DFT results

formula	space group	method	result
Mo₃Nb₂Ta₄	P3̄m1, trigonal	PBEsol	mean density of states in a window of roughly ±0.2 eV centred on E_F 0.872 states/eV per atom
C₄CrHfNb₂	C2/m, monoclinic	PBEsol	total magnetic moment per atom 0.22 μB/atom
AgAlO₈S₂	C2/m, monoclinic	PBEsol	strong-absorption onset (α = 10 μm⁻¹) 6.200 eV; reflectance R at λ = 589 nm 7.170 %; refractive index n (λ = 589 nm) 1.731; imaginary part of the refractive index at 589 nm 0.000; refractive index n (λ = 193 nm) 2.127; imaginary part of the refractive index at 193 nm 0.237
HgTe₃Zn₂	P1, triclinic	Stillinger-Weber (force field)	volume per atom 28.4 Å³ per atom